With MACE-MPA-0 (machine-learned potential), we obtain for Co7Fe in Imm2 an energy of formation of 0.01 eV/atom.
Calculations on c-TiS$_{2}$ (under biaxial strain of -2% in the (110) plane) with PBEsol yield an energy relative to the unstrained cell of 5.936 meV/atom and a mean in-plane stress, positive in tension of -2.403 GPa.
Calculations on Cu1 Pd1 Pt1 Ru1 in F$\bar{4}$3m (same cell size and shape as FePtPdCu) with PBEsol+DMFT yield a largest lasting moment of a d shell in the paramagnet of 1.059 μB, a largest instantaneous moment of a d shell of 1.826 μB and a mass enhancement of the quasiparticles of 1.931.
With PBEsol, we obtain for Ga2 S1 Te1 in P4/mmm (at 1 GPa) a density of states within about 0.2 eV of the Fermi level of 0.339 states/eV per atom and a mean Fermi velocity of 9.066 10⁵ m/s.
Calculations on InAl5N5Sb in P3m1 with vdW-DF yield a density of states within about 0.4 eV of the Fermi level of 0.089 states/eV per atom.
With SG4, we obtain for Al4 As3 Ga1 P2 in I$\bar{4}$m2 a theoretical smallest direct gap of 1.368 eV.
With MVS, we obtain for Pt6 Se1 in R$\bar{3}$m a density of states within about 0.2 eV of the Fermi level of 0.616 states/eV per atom.
With PBEsol, we obtain for Hg1 S3 Se1 Zn3 in Amm2 a density of 5.528 g/cm³, a mean distance to the nearest neighbour of 2.360 Å, a lattice constant a of 3.916 Å, a lattice constant b of 7.868 Å, a lattice constant c of 11.15 Å and a mean distance from the Zn site to its 4 nearest neighbours of 2.371 Å.
Calculations on Ca1 Mg1 O2 in Pmmn with MACE-MPA-0 (machine-learned potential) yield a volume of 11.9 Å³/atom.
With HSE06+D3(BJ), we obtain for C$_{3}$H$_{5}$N$_{5}$ in P2$_{1}$/c (at 2 GPa) (remark: without LO-TO splitting) a top optical phonon of 3313 cm-1.
Calculations on Cd3 Hg2 Se3 Te2 in R3m with PET-OMat-S (machine-learned potential) yield a shear modulus (Hill average) of 14.07 GPa, a Young's modulus (Hill average) of 37.61 GPa, an elastic constant C11 of 61.59 GPa, an elastic constant C12 of 28.51 GPa, an elastic constant C13 of 24.98 GPa and an elastic constant C33 of 65.81 GPa.
With rMS-RPBEl, we obtain for Ti7Bi in I4/mmm a density of states within about 0.2 eV of the Fermi level of 1.235 states/eV per atom.
With PBEsol+DMFT, we obtain for Co2 Cu3 Ni2 in Imm2 (uniaxial strain ε = -0.5% along [001]) a largest lasting moment of a d shell in the paramagnet of 1.311 μB, a largest instantaneous moment of a d shell of 1.722 μB and a mass enhancement of the quasiparticles of 3.443.
With PBEsol, we obtain for Al1 Cr1 F6 in P4/mmm (ordered, space group P4/mmm, 67% unlike pairs) a theoretical band gap of 0.78 eV.
Calculations on Mo1 Ta2 Ti1 in F$\bar{4}$3m with PBEsol yield a density of states within about 0.2 eV of the Fermi level of 1.452 states/eV per atom, a mean Fermi velocity of 4.683 10⁵ m/s, a shear modulus (Hill average) of 52.22 GPa, a Young's modulus (Hill average) of 144.0 GPa, an energy relative to the Immm structure of 57.85 meV/atom and a Poisson's ratio (Hill average) of 0.378.
Calculations on Ir1 Ti8 in I4/mmm (at 12 GPa) with r²SCAN yield a theoretical band gap of 0.00 eV.